First-principles data

Task: estimate the HSE06 result for ZrNbO4 (space group C2/m).
Answer: calculated band gap Eg 1.11 eV

Task: estimate the HSE06 result for ordered Cs0.5Rb0.5ICl6 (space group R-3m).
Answer: calculated band gap Eg 2.98 eV